DFT results

r2SCAN+rVV10 run on (100) Rh2Si surface in Pnma, 10.7-Å-thick slab finished: work function = 4.5 eV
r2SCAN run on TiTaSn, (001) surface slab, thickness of about 7 Å, with substitution of the outermost Sn by Sb finished: work function = 3.5 eV
PBEsol run on (10-10) Co4ZnGa3 surface in R-3m, 3.5-Å-thick slab finished: work function = 4.3 eV
optB88-vdW run on Ru2Co in P-3m1, (0001) surface, 6.3 Å film finished: work function = 5.2 eV
r2SCAN run on Hf2AlN in R-3m, (11-20) surface, 4.7 Å film finished: work function = 3.5 eV
LDA run on Bi2Se2Te, phosphorus on the selenium site (6-fold site) in a sheet, 1 out of 14 (remark: doubtful) finished: work function = 5.6 eV
PBEsol run on (110) FeCoPd4 surface in P4/mmm, 7.6-Å-thick slab finished: work function = 4.9 eV
PBEsol run on (100) Zr2TiSi2 surface in P4/mbm, 13.6-Å-thick slab finished: work function = 3.6 eV
optPBE-vdW run on (110) Ti4CuZn surface in P4/mmm, 8.2-Å-thick slab finished: work function = 4.3 eV
HSE06 run on (100) PtNi8 surface in I4/mmm, 7.5-Å-thick slab (remark: doubtful: the cells may be in different spin or electronic states, so their differences needn't come from the stated change) finished: work function = 4.1 eV
r2SCAN+D3(BJ) run on Zr2TaSe6 in C2/m, free-standing 2D crystal, 1L finished: work function = 5.1 eV
r2SCAN run on ZrTaSn2Se8 in P2/m, sheet, 2 layers (remark: doubtful: the cells may differ in a second way, such as a distortion that only some of them made, so their differences needn't come from the stated change) finished: work function = 5.6 eV